MnGeO (Imm2), at 300 K
functional: r2SCAN meta-GGA
remark: metallic, and in good metals electrons carry most of the heat; the lattice part leaves out scattering by electrons, so may be too high
phonon thermal conductivity (κ_ph): 2.6 W/mK
k_L (no isotope scattering): 2.6 W/mK
κ_L at 100 nm grain size: 2.2 W/mK
thermal diffusivity due to phonons: 0.98 mm²/s
isochoric volumetric heat capacity: 2.62 MJ/(m³ K)
heat-capacity-weighted anharmonic phonon linewidth as a percentage of frequency: 5.8

ZnMnScS₄ (Imma), temperature: 600 K
functional: r2SCAN meta-GGA
remark: metallic, and in good metals electrons carry most of the heat; the lattice part leaves out scattering by electrons, so may be too high
lattice thermal conductivity along the a axis: 2.9 W/mK
lattice thermal conductivity κ_l in the b direction: 2.6 W/mK
κ_lat (c axis): 2.6 W/mK